DFT results

1. BiLaO3 (space group R3c): r2SCAN, for one domain at 0 K magnitude of the longitudinal piezoelectric coefficient d33 along c 4.5 pC/N
2. Mg16TeS15 (space group I-43m): r2SCAN, for one domain at 0 K magnitude of the longitudinal piezoelectric coefficient d33 along c 0.0 pC/N